| crystal | space group | system | functional | remark | result |
|---|---|---|---|---|---|
| polar orthorhombic Hf0.25Zr0.75O2 (space group 29) with a cation-site Ti fraction of 6.25% | - | unstressed, one Zr23Hf7Ti2O64 SQS, uniform polarization inversion, polar → tetragonal → reversed polar | r2SCAN+rVV10 | this method missed its lab check; real films switch at far lower fields | intrinsic coercive field for forward switching, from the steepest slope of the energy path 9.9 MV/cm; E_c,int from the path's maximum slope, backward direction 11.6 MV/cm |
| amorphous InGaZnO_x (In/Ga/Zn molar ratio 2/1/3) | - | O atom (of a hydroxyl; neighbours Ga at 1.87 Å (which has 4 O), In at 2.17 Å (5 O); H at 0.996 Å; 1.0 Å from the defect) at an O vacancy holding two H (charge +2; as one H on metal and a hydroxyl; the missing O was bonded to 1 Ga and 3 Zn; nearest metals Zn at 1.9 Å, Zn at 2.0 Å, Zn at 2.3 Å, Ga at 3.1 Å and Zn at 3.4 Å) | HSE06 ΔSCF on r2SCAN geometries | a learned potential made the glass; without the cell's charged background, about 0.2 eV higher per unit of positive charge | O 1s chemical shift in binding energy, referenced to the average of all O sites in the defect-free film 1.80 eV |
| bare rutile SnO2(110) | - | ordered monolayer of the carboxylic acid C8H8O2 (R-COOH → RCOO* + H*, R = benzyl, H* on a surface anion) | rev-vdW-DF2 | not checked against measurements; sensitive to the slab's thickness; a small difference, which magnifies errors; at one density or more, not every molecule is bonded to the surface; at one density or more, protons moved, so the layer isn't quite the equation's product | reaction energy per additional molecule as coverage goes from 3.11 to 4.66 nm⁻² (negative if favourable) -0.9 eV |
| amorphous InGaZnO_x (In/Ga/Zn molar ratio 10/1/1) | - | In atom (bonded to 5 O at 2.06 to 2.30 Å), melt-quench model no. 6, without defects | r2SCAN with semicore states | such values missed their lab check, which had only other elements; a learned potential made the glass | ¹¹⁵In quadrupolar coupling constant C_Q -203 MHz |
| hydrogen-passivated germanium (110) surface | - | reaction Ga(CH3)3(g) + H* → Ga(CH3)2* + CH4(g) (exchange with a surface group; the two bonds swap partners) at a surface Ge atom, A = 1.36 nm² per surface cell | r2SCAN+rVV10 | not checked against measurements | ΔE_ads before reaction (negative if bound) -0.43 eV; reaction energy from separated reactants to separated products -1.07 eV; reaction energy from separated reactants to adsorbed products, before desorption -1.22 eV; product desorption energy 0.15 eV |
| reaction cyclo[CH(Si)CHCHCHCH]* → (Cp)* + Si* on Co/Si-terminated CoSi2(110) | - | - | optB88-vdW//rev-vdW-DF2 | not checked against measurements | reaction energy with each species adsorbed separately -0.14 eV |
| regular Si-Si bond with added Cl near the interface of Si4O5N2 on Si(001) | - | z = 1.0 Å into Si, with z = 0 at interface 1 | DFT-HSE06 | one site in one model; the defect moves or rebonds away from this site; its rebonding leaves an atom further out short of a bond; this method missed its lab check | isotropic 29Si hyperfine parameter at the most spin-polarized atom in charge state 0 -215.6 MHz |
| amorphous InGaZnO_x (In/Ga/Zn molar ratio 3/1/1) | - | O atom (bonded to 1 In, 1 Ga and 1 Zn; 1.82 Å from the defect) at interstitial H (charge +1; as a hydroxyl; nearest metals In at 2.4 Å, Zn at 2.6 Å, In at 2.6 Å, In at 2.9 Å and Ga at 3.0 Å) | DFT-r2SCAN | not checked against measurements; a learned potential made the glass; without the cell's charged background, about 0.2 eV higher per unit of positive charge; with the core hole its sign may differ | initial-state ΔBE(O 1s) vs. the O mean in the defect-free film -0.10 eV; defect-induced initial-state shift in the O 1s binding energy of the same atom 0.17 eV |
| attack by the O atom of aqueous NH2OH on SiO2 (modeled by the SiF3-OSiH3 cluster) with rupture of the Si–O bond | - | 3 additional explicit H₂O, etchant at 1 mol L⁻¹, associative reaction path | DLPNO-CCSD(T)/CBS//B3LYP-D4 plus ωB97M-V/SMD solvation | this method missed its lab check | free energy of adduct intermediate IM3 with respect to the isolated reactants at 25 °C -0.8 kJ mol⁻¹; ΔG(separated reactants → adduct Int4) at 25 °C 37.9 kJ mol⁻¹; Gibbs energy change from the separated reactants to the fifth intermediate (adduct) at 25 °C 26.0 kJ mol⁻¹; Gibbs free energy of TS6 (Si-O bond cleavage) relative to the separated reactants at 25 °C 28.5 kJ mol⁻¹; G_rel of the product complex (25 °C, reference: infinitely separated reactants) 2.2 kJ mol⁻¹ |
| otherwise clean Ge(001)-2×1 in which the first atom's dimer partner is one Ga atom | - | reaction Cl* + H* → HCl(g) (recombinative desorption) at neighbouring atoms of two dimers in one row (Ge-Cl and Ge-H), A = 2.56 nm² per surface cell | transition-state theory on rev-vdW-DF2//r2SCAN+rVV10 | r2SCAN+rVV10 missed its lab check on barriers; the saddle may be that of another motion | lg(k/s⁻¹) at 300 °C 0.5; lg(k/s⁻¹) at 400 °C 2.6; lg(k/s⁻¹) at 500 °C 4.1 |
| bare (0001)-oriented Ru | - | band of the C-O stretch of CO bonded to W (mixed with the C-O stretch of CO bonded to Ru; the lower in wavenumber of 2 such; one mode per cell) at the reacting site after the step W(CO)5* → W(CO)4* + CO* (earlier: W(CO)6 dissociates at its bond to CO), in-plane cell area of 1.0 nm² | DFT-PBEsol | not checked against measurements; the product may have lower forms | IR intensity per cell with the field normal to the surface 55 km/mol |
| non-crystalline Ga2O3 | - | O atom (bonded to 3 Ga; 2.89 Å from the defect) at an O vacancy (charge +2; the missing O was bonded to 3 Ga; nearest metals Ga at 1.8 Å, Ga at 2.5 Å, Ga at 2.5 Å, Ga at 2.5 Å and Ga at 3.1 Å) | DFT-r2SCAN | not checked against measurements; a learned potential made the glass; includes a lasting rearrangement of the glass; without the cell's charged background, about 0.2 eV higher per unit of positive charge; with the core hole its sign may differ | initial-state ΔBE(O 1s) vs. the O mean in the defect-free film 0.66 eV; defect-induced initial-state shift in the O 1s binding energy of the same atom 0.05 eV |
| monoclinic HfO2 | P2_1/c, no. 14 | pair made of W replacing Hf and Si replacing Hf, net magnetization 1 μB (q = +1), 2 μB (q = 0), metastable geometry for q = +1 | DFT-HSE06 | such energies were too low in their lab check | vertical transition energy for radiative electron capture, initial charge state +1 1.44 eV; vertical excitation energy from the defect level to the CBM, initial charge state 0 3.28 eV |
| clean wurtzite ZnO(10-10) surface | - | reaction InMe3 → InMe2* + Me* (dissociative adsorption), A = 1.34 nm² per surface cell | r2SCAN+rVV10 | not checked against measurements | ΔE_ads before reaction (negative if bound) -1.92 eV; E(product) − E(separated reactants) -2.08 eV |
| amorphous In-Zn oxide (In:Zn = 1:1) | - | O atom (of a hydroxyl; neighbours In at 2.19 Å (which has 6 O), In at 2.22 Å (6 O); H at 0.974 Å; 0.97 Å from the defect) at interstitial H (charge -1; as a hydroxyl; nearest metals Zn at 2.6 Å, Zn at 2.6 Å, In at 2.7 Å, In at 2.7 Å and Zn at 3.0 Å) | HSE06 on r2SCAN geometries | such values missed their lab check; a learned potential made the glass; it may ionize in a larger cell; metals trap two of the electrons, and in HSE06 such forms are almost never as stable as charge +1; includes a lasting rearrangement of the glass | ¹⁷O quadrupolar coupling constant C_Q 7.00 MHz; η_Q 0.60 |
| Ru(C6H6)(chd) adsorbed on Al-terminated RuAl(100) precovered with 6.2 CH3 per nm² | - | 1.61 nm² cell, chd: 1,3-cyclohexadiene | rev-vdW-DF2 | this method missed its lab check on clean surfaces | adsorption energy E_ads (negative = bound) -0.78 eV; E_ads − E_ads(clean surface), positive if weaker -0.14 eV |
| a-InGaZnO (In:Ga:Zn = 2:3:1) with one O atom replaced by Cl | - | - | HISS | a learned potential made the glass; not checked against measurements; the sites that gave a value needn't be typical | standard deviation over sites of the Fermi level, counted upwards from the conduction band minimum, at which the ion takes two electrons and parts into a neutral O vacancy and a distant ion (charge +1) 0.46 eV |
| bare AlN(10-10) | - | ordered monolayer of the sulfonic acid C6H6O3S (R-SO3H → RSO3* + H*, R = phenyl, H* on a surface anion) | optB88-vdW on rev-vdW-DF2 geometries | this kind of calculation missed its lab check | energetically most favorable coverage on a per-molecule basis (out of 2.59, 3.24 and 4.32) 3.24 molecules/nm² |
| glassy Sc2O3 | - | reaction Sc-O + HF → Sc-F + H-O of one molecule with one Sc-O bond, single 2.18 Å bond chosen for low E_TS, 7 O around the attacked Sc and 4 Sc around the leaving O, whose other bonds make 98°, 104° and 143° with this one | rev-vdW-DF2 on r2SCAN+rVV10 geometries | the same calculation in r2SCAN+rVV10 missed its lab check on reaction energies; a learned potential made the glass; other bonds change too; the search is unsure in glasses with a metal; the molecule falls apart with no barrier; the attacked bond doesn't fully break | reaction energy ΔE referenced to the isolated molecule and the bare glass, negative if favorable -1.04 eV |
| wurtzite GaN | - | pair made of a Ga monovacancy and S replacing N, total magnetic moment 2 μB for q = 0 and 1 μB for q = -1 | DD-r2SCAN | such values missed their lab check | reorganization energy in charge state 0, from the optimized geometry of charge state -1 0.62 eV; S (q = 0, from the q = -1 geometry) 14; accepting-mode phonon energy ħΩ for charge state 0, along the 0/-1 configuration coordinate 38 meV; reorganization energy in charge state -1, from the optimized geometry of charge state 0 0.66 eV; S (q = -1, from the q = 0 geometry) 14; accepting-mode phonon energy ħΩ for charge state -1, along the 0/-1 configuration coordinate 41 meV |
| IrF6 adsorbed on Al/Ir-terminated IrAl(110) precovered with 15.6 Ir per nm² | - | 1.02 nm² cell | r2SCAN+rVV10//rev-vdW-DF2 | the same calculation in rev-vdW-DF2 missed its lab check on clean surfaces; the surface itself rearranges; an adsorbed state may be short-lived; it may split as it lands | E_ads − E_ads(clean surface), positive if weaker 1.74 eV |
| InGaZnO4 | P2/m | Sn on Ga's site next to interstitial F, with its cations ordered, net spin 1 μB at charge +1 and 0 μB at charge 0 | HISS | this method missed its lab check | (+1/0) donor level above the valence band 1.12 eV; donor ionization energy (+1/0) 2.93 eV |
| polar orthorhombic (Pca21) Hf0.5Zr0.5O2 with Al on 6.25% of the cation sites and Ta on 6.25% of the cation sites | - | clamped to the polar phase's (001) plane at 0% biaxial strain, in its own lowest orientation, one quasi-random Hf14Zr14Al2Ta2O64 cell | r2SCAN+rVV10 | - | Bader charge of Al (average) 2.60 e; Bader charge of Hf (average) 2.73 e; Bader charge of Zr (average) 2.69 e; Bader charge of Ta (average) 3.04 e; Bader charge of O (average) -1.36 e |
| substitutional zinc (Zn_Hf) near the interface in an amorphous HfO2-on-InGaZn4O7 stack, both layers amorphous | - | 1.7 Å deep into the amorphous HfO2 from interface 1, 7-fold coordinated by O, Fermi level at a-InGaZn4O7 VBM, hcp Zn and hcp Hf as references | DFT-r2SCAN | one site in one model; includes a wider rearrangement of the stack; not checked against measurements | formation energy of the defect with charge q = -1 9.93 eV |